Calculated properties

r²SCAN+U run on GeNi₆O₈ (space group Fm3̄m), (100)-oriented surface finished: surface energy σ = 1.11 J m-2
r2SCAN meta-GGA run on O₃₂RuSn₇W₈ (space group C2), (110)-oriented surface finished: surface energy σ = 0.42 J m-2
r²SCAN+rVV10 run on Br₁₂Cu₅Na (space group P1̄), (1̄12)-oriented surface finished: surface energy σ = 0.17 J m-2
r2SCAN meta-GGA run on BaGeNa₂O₄ (space group P2₁3), (111)-oriented surface finished: surface energy σ = 0.29 J m-2
r²SCAN+rVV10 run on Cu₃Ti (space group Pm3̄m), (111)-oriented surface finished: surface energy σ = 1.57 J m-2
r2SCAN meta-GGA run on B₂Cr₃ (space group P4/mbm), (110)-oriented surface finished: surface energy σ = 3.31 J m-2
r2SCAN meta-GGA run on PtAsP (space group P213), (100) surface finished: surface energy σ = 1.39 J m-2
r2SCAN meta-GGA run on Na₂TeO₃ (sodium tellurate(IV)) (space group P2₁/c), (011)-oriented surface finished: surface energy σ = 0.24 J m-2
r²SCAN+rVV10 run on half-Heusler AsLiMg, (111)-oriented surface (remark: may be polar) finished: surface energy σ = 0.82 J m-2
r2SCAN meta-GGA run on BGeTa₄ (space group P4/mcc), (111)-oriented surface finished: surface energy σ = 2.92 J m-2
r2SCAN meta-GGA run on Au₁₆LaY₁₅ (space group Fm3̄m), (110)-oriented surface finished: surface energy σ = 1.06 J m-2
r²SCAN+rVV10 run on Bi3TeSe6 (space group P21/m), (10-2) surface finished: surface energy σ = 0.24 J m-2